First-principles data

aqueous-phase scission of the silicon–oxygen bond in Si(OH)2F-OSi(OH)3 (a molecular model for SiO2) by H3PO4, 1 further explicit water, etchant at 1 mol/L, associative path by LC-ωPBE-D3(BJ)/SMD//B3LYP-D4 (remark: this method missed its lab check) → Gibbs energy of the reactant complex relative to the separated reactants (25 °C) 1.5 kJ/mol, Gibbs energy of the first intermediate relative to the separated reactants (adduct, 25 °C) 17.8 kJ/mol, Gibbs energy of the second transition state relative to the separated reactants (H transfer, 25 °C) 47.6 kJ/mol, Gibbs energy of the second intermediate relative to the separated reactants (adduct, 25 °C) 47.6 kJ/mol, Gibbs energy of the third transition state relative to the separated reactants (Si-O breaks, 25 °C) 53.8 kJ/mol, Gibbs energy of the product complex relative to the separated reactants (25 °C) 22.2 kJ/mol
Ge(100)-(2×1) with one SH and one H on each dimer, all SH on the same side of the dimer row, etch step (*Ge)2(*GeH)Ge(SH) + HCl(g) → (*Ge)2GeCl(SH) + *GeH2 (HCl breaking the Ge-Ge dimer bond), at a site where one Ge atom starts bonded to S at 2.26, Ge at 2.45, Ge at 2.46, Ge at 2.50 Å, 1.28 nm² cell by HSE06-D3(BJ)//r²SCAN+rVV10 (remark: not checked against measurements) → adsorption energy before reaction (negative if bound) -0.34 eV, reaction energy (from the separated reactants to the product) -0.43 eV